Computed values

When ZnSiN2 [P3m1] (at 5 GPa) is calculated with PBEsol, the computed direct gap Eg,dir is 0.846 eV.